Crystal  Case  measured  Method  Specific surface energy [J/m2]
niobium(311) slab  4.5 Å thick  Nb (Im-3m): mean surface energy = 2.1 J/m² (high temperature, printed temperature unit doubtful)  DFT (PBEsol)  2.69